{"formula": "TiB2 (titanium diboride)", "sg": "P6/mmm, #191", "case": "boron-site manganese", "xc": "RPBE on r2SCAN geometries", "atomic magnetic moment of manganese [Bohr magnetons]": 1.66}